First-principles data

When the initial uptake of Mo(C6H6)2 after the inhibitor aniline (100 Pa; a full layer wherever it stays) on bare (100) face of TiN vs. amorphous Al<sub>2</sub>O<sub>3</sub> with 7.2 OH per nm² (precursor at 10 Pa) is calculated with transition-state theory on r²SCAN+rVV10 (no better than guessing on published processes) (remark: this method missed its lab check on sticking probabilities; first steps on ideal surfaces, not a film's selectivity; one patch of a glass that a learned potential made; the slab has a lower form; this approach missed its lab check on selectivity; uptake on TiN(100) is rough), the log10 of the uptake rate on TiN(100) over that on Al2O3 (150 °C) is -31.5.